{"compound": "NiPd2Si3", "space_group": "Pnma, No. 62", "method": "the RPA on formation and cohesion (on r2SCAN's orbitals)", "energy of formation from the elements within the RPA [eV atom⁻¹]": -0.45, "E_coh (RPA) [eV atom⁻¹]": 4.58}
{"compound": "LiAl2PN4", "space_group": "Pmn2_1, No. 31", "method": "r2SCAN+rVV10", "volume [Å³/atom]": 9.8}